ZrTi2C3 [Immm] was studied in r2SCAN, where its E_f equals -0.98 eV atom⁻¹.
Within PBEsol, SnGe4SiN8 [I-4] is found to have a modulus of rigidity (Hill average) of 87.61 GPa, a Young's modulus E in the Hill approximation of 227.2 GPa, a C11 of 252.2 GPa, a C12 of 156.8 GPa and a C13 of 151.8 GPa.
Within r2SCAN, PtCu5Al [R3m] is found to have a lattice constant a of 2.665 Å, a unit-cell edge length c of 43.27 Å, a volumetric mass density of 10.11 g cm⁻³ and a mean nearest-neighbor separation of 2.545 Å.
Zn4ScGaO7 [P63/mmc] was studied in LDA, where its calculated VBM–CBM gap equals 1.44 eV.
CsNbCl3 [P6_3/mmc] was studied in rSCAN (remark: doubtful: it includes the strain energy of another functional's geometry), where its E_f equals -1.63 eV atom⁻¹.
Within LDA, Ta4FeP [P4/mcc] (+2.4% (001) biaxial strain) is found to have a reflectivity at 589 nm of 53.99 %, a RI at 589 nm of 4.199, a RI at 193 nm of 1.927 and a k at 193 nm of 2.333.
Within EAM (force field), TiW4 [I4/m] is found to have a modulus of rigidity (Hill average) of 129.1 GPa, a Young's modulus E in the Hill approximation of 329.7 GPa, a C11 of 408.3 GPa, a C12 of 149.4 GPa, a C13 of 170.6 GPa and a C33 of 417.0 GPa.
SrCuBi [P4/nmm] was studied in PBEsol, where its lattice constant a equals 4.697 Å, its unit-cell edge length c equals 7.162 Å, its volumetric mass density equals 7.569 g cm⁻³ and its mean nearest-neighbor separation equals 2.925 Å.
Al5BN5P [Cm] was studied in PET-MAD-S 1.6 (machine-learned potential), where its E_f equals -1.05 eV atom⁻¹.
Bi3SbS2Te4 [R3m] was studied in HSE06+D3(BJ), where its calculated min. direct gap equals 0.982 eV.
MgZn6S6Se [R3m] (under 1.5 GPa pressure) was studied in HSE06, where its calculated VBM–CBM gap equals 2.83 eV.
Hg5Se4Te [R3m] (+1.5% (0001) biaxial strain) was studied in HSE06, where its calculated VBM–CBM gap equals 0.00 eV.
Within LDA, TlInBiH [P3m1] is found to have a C44 of 25.63 GPa and a Poisson's ratio from the Hill-averaged bulk and shear moduli of 0.276.
Within r2SCAN, Co2Ag2Ir3 [Cm] (-0.8% (001) biaxial strain) (remark: doubtful) is found to have an energy relative to the unstrained structure of 1.380 meV atom⁻¹ and an avg. in-plane stress (+ = tension) of -2.159 GPa.
Within optB88-vdW, Cd2ZnSb2 [P3m1] (at the lattice parameters of Mg2ZnSb2) is found to have a near-Fermi-level density of states (DOS, window half-width ≈ 0.2 eV) of 0.312 states/eV per atom.
Within HSE06, La3Ni2S6 [I4/mmm] (+2.4% (001) biaxial strain) is found to have a calculated VBM–CBM gap of 0.00 eV.
Within PBEsol, KRbLiHgF6 [P4_2/mmc] is found to have an E_f of -2.18 eV atom⁻¹.
Ti3NbN [Pm-3m] was studied in PET-OMat-S (machine-learned potential), where its E_f equals -0.74 eV atom⁻¹.
PbWS2Se2 [C2/m] was studied in rVV10, where its near-Fermi-level density of states (DOS, window half-width ≈ 0.2 eV) equals 0.477 states/eV per atom.
Within rev-vdW-DF2, Zr3S4SeTe [P3m1] is found to have a cell volume per atom of 23.9 Å³ per atom.
YScCO [R-3m] was studied in PBEsol, where its C33 equals 249.7 GPa, its C44 equals 61.66 GPa, its Poisson's ratio from the Hill-averaged bulk and shear moduli equals 0.284, its polycrystalline longitudinal elastic wave velocity v_l equals 7.309 km/s, its transverse acoustic velocity v_T in polycrystalline form equals 4.015 km/s and its Debye temperature from elastic constants equals 538.7 K.
KNaMnH6 [P4_2/mmc] was studied in PET-OMat-S (machine-learned potential), where its E_f equals -0.08 eV atom⁻¹.
Within r2SCAN, In2Al5P6As [R3m] (+0.75% (11-20) biaxial strain) is found to have a harmonic mean of the directional hole effective masses of 0.365 mₑ, an energy relative to the unstrained structure of 1.296 meV atom⁻¹ and an avg. in-plane stress (+ = tension) of 1.253 GPa.
Within BEEF-vdW, LaSc4Ga5 [P4/mmm] is found to have a cell volume per atom of 20.5 Å³ per atom.